Calculated properties

monoclinic ZrO2 (P21/c), Hg on Zr's site, charge -1, spin 1/2, about C1 symmetry, nucleus: O with 2 Zr at 2.01 to 2.10 Å and 1 Hg at 2.12 Å, 2.69 Å from the atom with the most spin by r2SCAN on HSE06 geometries (remark: this charge is never the stable one) → ¹⁷O nuclear quadrupole coupling e²Qq/h -5.31 MHz, Voronoi spin population of the atom 0.190 electrons